DFT results

crystal & space group & case & theory & remark & E$_{surf}$ [J/m^2] \\
\hline
(211)-oriented Sr$_3$YbO$_4$ surface & Pm-3m & - & r2SCAN & - & 1.10 \\
(331)-oriented VFeSn surface & F-43m & - & r2SCAN & - & 1.46 \\
(001)-oriented MgPt$_4$P surface & P4/mmm & - & r2SCAN & - & 0.13 \\
CsCl-type RuSi & Pm-3m & (211) surface & PBEsol & - & 2.25 \\
(001)-oriented SmCuAl$_3$ surface & P4/nmm & - & r2SCAN & - & 0.73 \\
(11-20)-oriented In$_4$AlAs$_5$ surface & R3m & - & r2SCAN+rVV10 & - & 0.71 \\
PbCd3Ti4O12 & R-3 & (0001) surface & r2SCAN & - & 0.03 \\
BaSb2Te4 & Pnma & (102) surface & r2SCAN+rVV10 & perhaps lowered by a distortion & 0.41 \\
(001)-oriented SrTiN$_2$ surface & P4/nmm & - & r2SCAN & - & 0.75 \\
GeS2 & I-4 & (001) surface & r2SCAN+rVV10 & - & 0.30 \\
(0001)-oriented CsGa$_3$Th$_3$Te$_3$ surface & P-31m & alternate slab termination & r2SCAN+rVV10 & - & 0.53 \\
(101)-oriented IrSiTe surface & Fdd2 & - & r2SCAN+rVV10 & may be polar & 1.38 \\
(103)-oriented MgNiAl$_2$ surface & P4/mmm & non-spin-polarized & r2SCAN & - & 1.09 \\
(10-11)-oriented MgRh$_2$Ge$_2$ surface & P-3m1 & - & r2SCAN & - & 1.05 \\
(111)-oriented YPt$_{12}$Zn$_3$ surface & Im-3m & - & r2SCAN & - & 1.57 \\
Lu2Hf2O7 & Cm & (22-1) surface & r2SCAN & - & 1.09 \\
(100)-oriented CsW$_2$ReTe$_3$ surface & P2$_1$/m & - & r2SCAN+rVV10 & - & 0.26 \\
(010)-oriented CsCdP surface & Cmcm & - & r2SCAN & - & 0.24 \\
(001)-oriented D022 VPt$_3$ surface & I4/mmm & - & r2SCAN & - & 2.02 \\
Sr7V4O17 & R-3m & (01-12) surface & r2SCAN+rVV10 & - & 0.71 \\
Ni12Si & Im-3 & (110) surface & r2SCAN & - & 2.27 \\
La2B8O15 & P2/c & (100) surface & r2SCAN & - & 1.07 \\
(311)-oriented As$_4$S$_6$ surface & Fd-3m & - & r2SCAN+rVV10 & - & 0.09 \\
(010)-oriented Sc$_5$Hf$_2$Ta$_3$Os$_{10}$ surface & Immm & - & r2SCAN & - & 2.81 \\